| compound | space group | method | harmonic average of the effective mass of holes over crystal directions [m_0] |
|---|---|---|---|
| ordered CdPbSe0.5Te1.5 | R3m, no. 160 | DFT-PBEsol | 0.630 |